Calculated properties

1. Sr2SiO4 (Fddd): r²SCAN ε_∞ (isotropic average) 2.907, zero-frequency electronic refractive index (directional average) 1.705 [observed: Sr2SiO4 (phase not stated): refractive index 1.727 (at 589 nm, least principal value)]
2. BaMgAg2In2 (P-3m1, #164): r²SCAN near-Fermi-level density of states (DOS, window half-width ≈ 0.2 eV) 0.469 states/eV per atom, direction-averaged Drude plasma frequency 4.696 eV, bare in-plane plasma frequency ω_p,ab 5.593 eV, bare c-axis plasma frequency ω_p,c 1.899 eV, directionally averaged resistivity–mean free path product 17.32 10⁻¹⁶ Ω m², product of resistivity and electron mean free path in the ab plane 12.53 10⁻¹⁶ Ω m²
3. In3As2 (R-3m, #166), in the Sc3As2 lattice: r²SCAN near-Fermi-level density of states (DOS, window half-width ≈ 0.2 eV) 0.364 states/eV per atom
4. Fr2K2Br3Cl (Pm, #6): r²SCAN mean atomic volume 42.1 Å³ per atom
5. InAl3NSb3 (R3m, #160): r²SCAN+rVV10 mean atomic volume 25.4 Å³ per atom
6. Mg2Hg2S2SeTe (Cm, #8): SG4 E_f -0.59 eV per atom
7. Cu2AlGa3O8 (R-3m, #166): r²SCAN ⟨d_NN⟩ 1.920 Å, unit cell dimension a 5.919 Å, unit-cell parameter c 13.96 Å, mean nearest-neighbour (NN) distance of aluminum for a coordination number of 6 1.918 Å, mean nearest-neighbour (NN) distance of gallium for a coordination number of 6 1.987 Å
8. Sc2CoPd (P4/mmm, #123): HSE06 mean atomic volume 17.2 Å³ per atom
9. InGeTe3 (R-3, #148): r²SCAN+D3(BJ) (remark: doubtful) hole conductivity effective mass (directional harmonic mean) 0.546 m_e
10. BaPtTe (I4_1md, #109): r²SCAN (remark: without LO-TO splitting) ω_max(Γ) 159 cm^-1
11. B4PAsSb2 (Pmm2), at 12 GPa: PBEsol+D3(BJ) (remark: doubtful: the gap is so narrow that the bands may be crossed or inverted) computed min. direct gap 0.191 eV
12. Sc2O2S (P-3m1): PBEsol hole conductivity effective mass (directional harmonic mean) 0.677 m_e, G_H 79.12 GPa, E_Hill 201.7 GPa, elastic modulus C11 244.9 GPa, elastic modulus C12 107.4 GPa
13. SrCr2Sb2 (P-3m1, #164): HSE06 polycrystalline shear wave velocity 2.017 km/s, Debye characteristic temperature from elastic data 220.3 K
14. InCoCu2Sn8 (I4/mmm, #139): r²SCAN (remark: without LO-TO splitting) ω_max(Γ) 162 cm^-1
15. Na5InO4 (P2/m, #10): PBEsol compression modulus 58 GPa
16. Mg3Hf3Ir3In2Ga (Imm2, #44): PBEsol polycrystalline shear wave velocity 2.098 km/s, Debye characteristic temperature from elastic data 273.0 K